DFT results

DFT-r2SCAN gives Hf5 Mg1 N6 in C2/m an absolute reflectance anisotropy between polarizations at 555 nm of 10 points.
Boltzmann equation in the hybrid HSE06 predicts that Lu2GeTe in R-3m has a relative coherence contribution to the lattice thermal conductivity at 300 K (BTE, HSE06) of 0.63 % and an average phonon linewidth-to-frequency ratio at 300 K from the Boltzmann transport equation with HSE06 of 0.59 %.
r2SCAN+rVV10 predicts that the (011) surface of YWN2 in Pnma has a surface energy σ of 2.33 J m⁻².
r2SCAN, for the best-conducting or the mean polarisation predicts that Cu3 Zn1 in P6̄m2 has a lowest plasmon resonance energy (max-conductivity or avg. polarization) of 12.45 eV.